Computed values

compound, space group, theory, result
ordered SrBr0.75Cl0.25I, P1, rVV10, Hill-averaged shear modulus GH 6.08 GPa; polycrystalline Young's modulus (Hill) 15.99 GPa; maximum zone-centre vibrational frequency of the computational cell 172.0 1/cm; isotropic Poisson ratio (VRH) 0.315; directionally averaged hole effective mass (harmonic mean) 0.916 m0
Au1 Co1 Rh2, I-4m2, WC, density of states N(E) averaged over approximately EF ± 0.2 eV 1.753 states/eV per atom; mean Fermi speed 2.187 10⁵ m/s; spin polarization around the Fermi energy -14.74 %; largest atomic spin magnetic moment 1.958 μ_B